Relaxed structures from a DFT study of an ordered monolayer of the thiol C6H5F9S (R-SH → RS* + ½ H2, R = 1H,1H,2H,2H-perfluorohexyl) on bare Au(111)

They can include metastable forms, forms that only their symmetry keeps from distorting, and reference structures, such as a clean host or a free molecule. Many lattices were held, and may come from another functional. Learned potentials proposed many of the starting structures, and made any amorphous part.

A slab (16 Au, 6 C, 9 F, 4 H and 1 S atoms), relaxed in rev-vdW-DF2 with the first 8 atoms held:
36
Lattice="5.7987 0 0 2.8994 5.0219 0 0 0 36" pbc="T T F"
Au 2.899 1.674 1
Au 5.799 1.674 1
Au 4.349 4.185 1
Au 7.248 4.185 1
Au 1.45 0.837 3.367
Au 4.349 0.837 3.367
Au 2.899 3.348 3.367
Au 5.799 3.348 3.367
Au 4.34 2.553 5.703
Au 7.263 2.553 5.703
Au 5.801 0.032 5.754
Au 5.801 5.017 5.838
Au 5.806 1.867 8.04
Au 2.903 1.832 8.074
Au 4.397 4.337 8.287
Au 7.211 4.347 8.287
S 2.914 4.632 10.225
H 2.608 2.242 10.67
H 4.992 2.523 11.239
C 2.893 3.12 11.273
C 4.252 2.931 11.95
H 2.104 3.312 12.019
H 4.632 3.895 12.326
F 3.694 0.739 12.731
F 6.305 1.045 13.147
C 4.129 1.992 13.138
C 5.463 1.801 13.93
F 3.181 2.475 14.017
F 6.039 3.031 14.098
F 7.613 4.948 15.185
C 5.341 1.13 15.335
F 1.7 0.058 15.369
C 0.886 0.865 16.087
F 4.593 1.929 16.15
F 1.528 2.024 16.346
F 0.602 0.254 17.259

A slab (16 Au, 6 C, 9 F, 4 H and 1 S atoms), relaxed in rev-vdW-DF2 with the first 8 atoms held:
36
Lattice="-2.8994 5.0219 0 -4.3491 -2.5109 0 0 0 36" pbc="T T F"
Au -4.349 -0.837 1
Au -1.45 -0.837 1
Au -5.799 1.674 1
Au -2.899 1.674 1
Au -2.899 -1.674 3.367
Au -4.349 0.837 3.367
Au -1.45 0.837 3.367
Au -2.899 3.348 3.367
Au -4.368 -2.473 5.71
Au -4.309 2.508 5.739
Au -2.955 0.011 5.81
Au -1.46 2.509 5.772
Au -5.804 1.785 8.045
Au -1.425 -0.785 8.062
Au -4.286 -0.778 8.293
Au -2.949 1.772 8.266
S -1.448 2.003 10.24
H -1.804 -0.407 10.471
C -1.72 0.44 11.173
H -2.692 0.572 11.675
H -6.887 2.538 11.669
C -0.599 0.211 12.182
F -3.83 2.869 12.291
H -4.825 -1.421 12.836
C -3.807 4.027 13.053
F -2.163 -0.88 13.617
F -5.896 1.126 13.625
C -2.776 3.838 14.207
F -2.989 1.493 14.517
F -7.088 2.492 14.925
C -3.032 2.672 15.208
F -4.265 2.818 15.772
F -5.092 -0.072 15.925
C -2.008 2.558 16.386
F -2.31 1.453 17.106
F -6.431 1.124 17.196

A slab (16 Au, 6 C, 9 F, 4 H and 1 S atoms), relaxed in rev-vdW-DF2 with the first 8 atoms held:
36
Lattice="5.7987 0 0 2.8994 5.0219 0 0 0 36" pbc="T T F"
Au 2.899 1.674 1
Au 5.799 1.674 1
Au 4.349 4.185 1
Au 7.248 4.185 1
Au 1.45 0.837 3.367
Au 4.349 0.837 3.367
Au 2.899 3.348 3.367
Au 5.799 3.348 3.367
Au 4.386 2.477 5.711
Au 2.929 5.011 5.74
Au 5.837 5.011 5.706
Au 1.45 2.505 5.831
Au 4.493 4.085 8.049
Au 3.052 1.635 8.094
Au 7.347 4.098 8.203
Au 6.051 1.604 8.314
S 4.883 0.48 10.184
H 3.348 3.524 10.747
C 2.774 4.268 11.321
H 6.775 3.043 11.394
H 3.446 4.823 11.991
C 7.39 3.657 12.075
H 6.754 4.471 12.455
F 2.519 1.586 12.849
C 1.975 2.795 13.263
F 5.667 1.726 13.384
F 2.927 3.414 14.04
C 6.524 2.488 14.151
F 5.903 3.675 14.423
F 1.519 0.547 15.269
C 6.75 1.762 15.509
F 4.535 0.82 15.65
F 1.797 2.506 16.282
C 5.456 1.518 16.355
F 4.91 2.687 16.752
F 5.792 0.801 17.451

A slab (20 Au, 6 C, 9 F, 4 H and 1 S atoms), relaxed in rev-vdW-DF2 with the first 10 atoms held:
40
Lattice="-1.4497 7.5328 0 -4.3491 -2.5109 0 0 0 36" pbc="T T F"
Au -4.349 -0.837 1
Au -1.45 -0.837 1
Au -2.899 1.674 1
Au -4.349 4.185 1
Au -1.45 4.185 1
Au -2.899 -1.674 3.367
Au -4.349 0.837 3.367
Au -1.45 0.837 3.367
Au -2.899 3.348 3.367
Au -1.45 5.859 3.367
Au -2.858 -0.028 5.687
Au -5.75 4.982 5.733
Au -4.326 2.504 5.772
Au -1.393 2.532 5.763
Au -2.873 4.966 5.821
Au -2.78 1.584 8.049
Au -2.864 6.691 8.094
Au -4.25 -0.915 8.152
Au -1.329 4.027 8.287
Au -4.218 4.183 8.26
S -5.206 2.994 10.2
H -2.923 2.197 10.49
H -4.506 0.266 11.124
C -3.787 2.324 11.163
F -1.949 0.124 11.529
C -4.133 1.005 11.855
H -3.542 3.108 11.895
F -3.728 -1.778 12.536
C -2.883 0.434 12.502
H -4.904 1.149 12.629
F -2.497 5.576 12.987
F -2.302 1.38 13.331
C -3.13 -0.849 13.35
C -3.324 6.012 13.99
F -4.222 3.788 14.219
F -3.996 -0.523 14.36
F -1.211 -0.605 14.752
C -3.59 4.772 14.905
F -2.394 4.292 15.323
F -4.325 5.098 15.985

A slab (20 Au, 6 C, 9 F, 4 H and 1 S atoms), relaxed in rev-vdW-DF2 with the first 10 atoms held:
40
Lattice="-1.4497 7.5328 0 -4.3491 -2.5109 0 0 0 36" pbc="T T F"
Au -4.349 -0.837 1
Au -1.45 -0.837 1
Au -2.899 1.674 1
Au -4.349 4.185 1
Au -1.45 4.185 1
Au -2.899 -1.674 3.367
Au -4.349 0.837 3.367
Au -1.45 0.837 3.367
Au -2.899 3.348 3.367
Au -1.45 5.859 3.367
Au -2.874 -0.008 5.742
Au -5.782 5.011 5.7
Au -2.839 4.998 5.745
Au -4.306 2.479 5.777
Au -1.444 2.493 5.806
Au -4.301 -0.868 8.15
Au -4.334 4.271 8.065
Au -1.489 4.183 8.194
Au -2.842 6.696 8.169
Au -2.79 1.584 8.269
S -4.37 2.174 10.102
H -0.841 2.565 11.012
H -2.744 4.165 11.323
C -4.995 1.051 11.435
F -1.645 6.473 11.751
C -1.932 4.109 12.067
H -4.186 0.97 12.175
C -1.771 5.48 12.705
F -4.108 5.846 12.836
H -2.253 3.408 12.858
F -1.451 0.731 13.257
F -4.974 3 13.481
C -2.973 5.895 13.608
C -1.451 -0.215 14.25
F -3.814 0.139 14.567
F -3.087 4.979 14.621
F -0.3 -0.108 14.972
C -2.624 0.168 15.213
F -2.412 1.432 15.651
F -2.68 -0.655 16.278

A slab (20 Au, 6 C, 9 F, 4 H and 1 S atoms), relaxed in rev-vdW-DF2 with the first 10 atoms held:
40
Lattice="-1.4497 7.5328 0 -4.3491 -2.5109 0 0 0 36" pbc="T T F"
Au -4.349 -0.837 1
Au -1.45 -0.837 1
Au -2.899 1.674 1
Au -4.349 4.185 1
Au -1.45 4.185 1
Au -2.899 -1.674 3.367
Au -4.349 0.837 3.367
Au -1.45 0.837 3.367
Au -2.899 3.348 3.367
Au -1.45 5.859 3.367
Au -2.876 -0.013 5.689
Au -1.421 2.521 5.731
Au -4.361 2.51 5.81
Au -5.733 5.003 5.762
Au -2.872 4.992 5.779
Au -1.422 -0.765 8.076
Au -2.851 1.632 8.061
Au -4.314 -0.807 8.156
Au -4.383 4.237 8.272
Au -1.36 4.172 8.279
S -2.863 4.443 10.221
H -3.316 2.062 10.454
H -0.869 2.419 11.111
C -3.003 2.861 11.146
F -2.069 0.16 11.535
C -1.694 2.487 11.843
H -3.812 3.024 11.874
F -3.865 -1.795 12.532
C -1.849 1.127 12.5
H -1.418 3.229 12.609
F -2.183 5.862 12.998
C -0.619 0.685 13.348
F -2.956 1.122 13.333
C -2.136 6.799 13.996
F -4.114 3.934 14.234
F -0.453 1.602 14.352
F -1.814 -0.832 14.757
C -5.284 3.89 14.916
F -1.131 5.127 15.335
F -5.196 4.691 15.995

A slab (24 Au, 6 C, 9 F, 4 H and 1 S atoms), relaxed in rev-vdW-DF2 with the first 12 atoms held:
44
Lattice="-4.3491 7.5328 0 -4.3491 -2.5109 0 0 0 36" pbc="T T F"
Au -4.349 -0.837 1
Au -1.45 -0.837 1
Au -5.799 1.674 1
Au -2.899 1.674 1
Au -7.248 4.185 1
Au -4.349 4.185 1
Au -2.899 -1.674 3.367
Au -4.349 0.837 3.367
Au -1.45 0.837 3.367
Au -5.799 3.348 3.367
Au -2.899 3.348 3.367
Au -4.349 5.859 3.367
Au -4.365 2.518 5.708
Au -2.909 5.008 5.715
Au -5.738 -0.014 5.775
Au -2.885 -0.014 5.777
Au -0.016 -0.002 5.834
Au -5.808 5.034 5.754
Au -2.932 1.779 8.048
Au -7.231 4.119 8.115
Au -5.812 1.737 8.182
Au -4.357 4.199 8.169
Au -5.734 6.727 8.235
Au -4.43 -0.716 8.29
S -2.895 -1.038 10.191
H -2.138 1.248 10.516
H -4.703 1.223 10.799
C -2.675 0.524 11.148
F -3.226 3.334 11.296
C -3.998 1.106 11.641
F -6.011 3.105 11.797
H -2.018 0.249 11.989
C -3.767 2.481 12.243
F -4.74 5.429 12.173
H -4.472 0.46 12.398
C -5.065 3.146 12.788
F -2.854 2.409 13.28
C -4.956 4.63 13.262
F -7.332 5.059 13.251
F -5.499 2.386 13.843
C -6.215 5.192 14.003
F -3.906 4.761 14.125
F -6.017 6.516 14.236
F -6.405 4.578 15.187

A slab (24 Au, 6 C, 9 F, 4 H and 1 S atoms), relaxed in rev-vdW-DF2 with the first 12 atoms held:
44
Lattice="5.7987 5.0219 0 -2.8994 5.0219 0 0 0 36" pbc="T T F"
Au 0 1.674 1
Au -1.45 4.185 1
Au 1.45 4.185 1
Au 4.349 4.185 1
Au 0 6.696 1
Au 2.899 6.696 1
Au 0 3.348 3.367
Au 2.899 3.348 3.367
Au -1.45 5.859 3.367
Au 1.45 5.859 3.367
Au 4.349 5.859 3.367
Au 2.899 8.37 3.367
Au 1.368 2.49 5.739
Au -0.086 4.999 5.739
Au 2.839 5.022 5.709
Au 1.407 7.524 5.705
Au 5.735 5.014 5.778
Au 4.31 7.533 5.873
Au 4.162 4.124 8.086
Au 1.327 4.163 8.121
Au -0.085 6.673 8.069
Au 2.741 6.631 8.169
Au -0.129 1.674 8.286
Au -1.575 4.104 8.284
S -2.49 5.302 10.249
H 1.584 3.051 10.607
H -0.147 5.84 10.66
C -1.086 6 11.212
F 2.8 5.137 11.443
C 1.618 2.458 11.541
F 1.076 7.718 11.771
H 0.676 2.626 12.086
H -1.059 5.393 12.133
C 2.767 2.967 12.39
F 4 7.259 12.564
C 2.713 4.502 12.656
F 5.048 4.728 13.149
F 1.488 4.793 13.204
C 3.81 5.085 13.606
F -0.119 7.346 13.613
C 3.821 6.642 13.758
F 2.677 7.08 14.317
F -0.941 1.962 14.562
F 3.636 4.57 14.856

A slab (24 Au, 6 C, 9 F, 4 H and 1 S atoms), relaxed in rev-vdW-DF2 with the first 12 atoms held:
44
Lattice="-4.3491 7.5328 0 -4.3491 -2.5109 0 0 0 36" pbc="T T F"
Au -4.349 -0.837 1
Au -1.45 -0.837 1
Au -5.799 1.674 1
Au -2.899 1.674 1
Au -7.248 4.185 1
Au -4.349 4.185 1
Au -2.899 -1.674 3.367
Au -4.349 0.837 3.367
Au -1.45 0.837 3.367
Au -5.799 3.348 3.367
Au -2.899 3.348 3.367
Au -4.349 5.859 3.367
Au -4.363 2.515 5.713
Au -2.909 5.009 5.708
Au -5.745 -0.012 5.782
Au -2.891 -0.01 5.778
Au -0.011 0.01 5.833
Au -5.804 5.039 5.751
Au -2.934 1.769 8.07
Au -7.224 4.107 8.095
Au -1.366 -0.768 8.215
Au -5.819 1.735 8.185
Au -4.359 4.196 8.167
Au -4.443 -0.69 8.315
S -2.836 -1.256 10.119
H -2.68 1.85 10.488
H -4.187 1.276 11.254
C -3.093 1.32 11.369
C -2.486 -0.069 11.489
F -2.532 4.215 11.5
H -1.39 -0.015 11.559
F -4.578 3.624 12.135
H -2.871 -0.584 12.383
C -3.257 3.619 12.505
C -2.768 2.14 12.604
F -7.654 4.064 12.57
F -1.393 2.189 12.808
F -3.313 1.557 13.725
F -5.076 5.869 13.666
C -3.724 5.931 13.686
C -3.111 4.495 13.791
F -6.134 2.12 14.08
F -3.733 3.889 14.843
F -7.693 4.14 14.763
